First-principles data

1. MgN4Sc2Sn (Pmm2), Cd_Sc (site 1 of 2), 1 in 8: GAM (remark: doubtful: the moment doesn't fit the electron count, so bands are partly filled on this k-mesh) net spin moment of the cell 0.630 μB, largest spin moment on one atom 0.103 μB
2. GdVO4 (gadolinium vanadate) (I41/amd), Cd_Gd, 1 in 6: DFT-r2SCAN net spin moment of the cell 34 μB, largest spin moment on one atom 6.876 μB
3. NiO4Te (P-1), neutral V_O (next to 2 Ni and 1 Te), 36-atom cell: DFT-r2SCAN net spin moment of the cell 0.000 μB, largest spin moment on one atom 1.677 μB
4. C2CaN2S2 (C2/c), Y_Ca, 25% Y: DFT-r2SCAN (remark: doubtful) net spin moment of the cell 0.333 μB, largest spin moment on one atom 0.061 μB
5. C (carbon) (Fd-3m), Be_C, 1 in 54: PBEsol+SOC (remark: doubtful) net spin moment of the cell 0.301 μB, largest spin moment on one atom 0.042 μB
6. α-Si3N4 (P31c), Nb substituting for Si (site 2 of 2), 1 in 24: optB86b-vdW net spin moment of the cell 1.001 μB
7. zinc-blende magnesium selenide (F-43m), Rh_Mg, 12.5% Rh: MGGAC net spin moment of the cell 3.001 μB, largest spin moment on one atom 2.111 μB
8. Al2As4Ga5Sb3 (P1), neutral Sb_Ga (site 5 of 5), 42-atom cell: DFT-r2SCAN (remark: doubtful) net spin moment of the cell 0.181 μB, largest spin moment on one atom 0.016 μB
9. Ca2Ga2O5 (Ima2), Ge_O (4-fold site), 1 in 20: DFT-PBEsol net spin moment of the cell 2 μB, largest spin moment on one atom 0.565 μB
10. Ba2WO3F4 (Cc), H substituting for O (site 2 of 3), 1 in 12: DFT-r2SCAN net spin moment of the cell 1 μB, largest spin moment on one atom 0.372 μB
11. Hf4TiS10 (P-3m1), Nb substituting for Ti, 1 in 4: r2SCAN+D3(BJ)-ATM (remark: doubtful) net spin moment of the cell 1 μB, largest spin moment on one atom 0.421 μB
12. I2S2Zr (C2/m), neutral V_Zr, 30-atom cell: r2SCAN+D3(BJ) net spin moment of the cell 2 μB, largest spin moment on one atom 0.376 μB
13. Mg2SiO4 (magnesium orthosilicate) (P-3m1), Mo_Si, 1 in 6: r2SCAN+D3(BJ) net spin moment of the cell 2 μB, largest spin moment on one atom 1.064 μB
14. L10 MnPt, Ir_Pt, 1 in 16: MS0 net spin moment of the cell 0.000 μB
15. CrI3 (chromium triiodide) (P-31m), neutral V_I, 24-atom cell: r2SCAN+D3(BJ) net spin moment of the cell 19 μB, largest spin moment on one atom 3.496 μB
16. Mg3O8Zn5 (R3m), neutral V_Zn (site 4 of 5), 48-atom cell: DFT-r2SCAN net spin moment of the cell 1.958 μB, largest spin moment on one atom 0.375 μB
17. Cs2F6NaV (R-3m), neutral v_V (site 2 of 2), 40-atom cell: DFT-r2SCAN net spin moment of the cell 3 μB, largest spin moment on one atom 1.384 μB
18. GeIn2NiO6 (R3), Ga_Ge, 1 in 4: DFT-r2SCAN net spin moment of the cell 7 μB, largest spin moment on one atom 1.676 μB
19. WTi2SiC4 (P3m1), Cr substituting for W, 1 in 4: MS-B86bl net spin moment of the cell 2.024 μB, largest spin moment on one atom 2.018 μB
20. F6HgMn (R-3), neutral F_i, 32-atom cell: r2SCAN+rVV10 net spin moment of the cell 13 μB, largest spin moment on one atom 2.556 μB
21. BaAu2SnS4 (C2221), V substituting for Sn, 1 in 4: optB88-vdW net spin moment of the cell 1 μB, largest spin moment on one atom 1.048 μB
22. Ga4As3Sb (P1), Fe substituting for Ga (site 8 of 8), 1 in 16: DFT-r2SCAN (remark: doubtful: the moment doesn't fit the electron count, so bands are partly filled on this k-mesh) net spin moment of the cell 3.867 μB, largest spin moment on one atom 3.416 μB
23. 6H-Ba4O9Ta2 (P63/m), Sc_Ta, 1 in 4: DFT-PBEsol net spin moment of the cell 2 μB, largest spin moment on one atom 0.358 μB
24. cubic zirconium vanadate (Pa-3), Ti_V, 1 in 8: DFT-r2SCAN net spin moment of the cell 0.998 μB, largest spin moment on one atom 0.246 μB
25. Ba2LaO6Ta (R-3), K_La, 1 in 4: DFT-r2SCAN net spin moment of the cell 2 μB, largest spin moment on one atom 0.150 μB
26. Au2ORb4 (C2/m), neutral V_Rb (16-fold site), 35-atom cell: r2SCAN+D3(BJ)-ATM net spin moment of the cell 1 μB, largest spin moment on one atom 0.098 μB
27. O5Se2Tl2 (P1), neutral V_Tl (5-fold site), 27-atom cell: DFT-PBEsol (remark: doubtful) net spin moment of the cell 0.333 μB, largest spin moment on one atom 0.080 μB
28. FeLa2LiO6 (R-3), Ru_Li, 1 in 4: DFT-r2SCAN (remark: not the ground state; doubtful) net spin moment of the cell 11 μB, largest spin moment on one atom 3.156 μB
29. Ga2AlAs3 (R3), Ge substituting for Al (site 1 of 2), 1 in 8: DFT (LDA) (remark: doubtful) net spin moment of the cell 0.000 μB, largest spin moment on one atom 0.000 μB
30. Ba3Mg2Cu2Sb4 (P-3m1), neutral Cu vacancy, 44-atom cell: r2SCAN+D3(BJ) (remark: doubtful: the moment doesn't fit the electron count, so bands are partly filled on this k-mesh) net spin moment of the cell 0.555 μB, largest spin moment on one atom 0.055 μB
31. GaIn3Se4 (P3m1), Pb_Ga, 1 in 4: DFT-HSE06 (remark: doubtful) net spin moment of the cell 0.467 μB, largest spin moment on one atom 0.072 μB
32. SnCl2 (stannous chloride) (C2/m), neutral Cu_i, 27-atom cell: BEEF-vdW net spin moment of the cell 1.001 μB, largest spin moment on one atom 0.216 μB